First-principles data

Formula	Symmetry	Method	Calculated smallest direct band-gap energy Eg,dir [eV]
Cd(NH₃)₂F₂	C2/m	DFT-HSE06	6.36